DFT results

Calculations on the H interstitial near the SiO2/4H-SiC(11-20) interface (2.2 Å inside a-SiO2 from interface 1, O coordination number 1 (q = +1) and 1 (q = -1)) with TASK (remark: one site in one model; a metastable level in HSE06; the defect moves or rebonds away from this site; the H stays a proton, with its electrons on the stack's own atoms; its depth differs with its charge; the same calculation in HSE06 missed its lab check) yield an ε(0/-1) − E_VBM, 4H-SiC of 1.33 eV.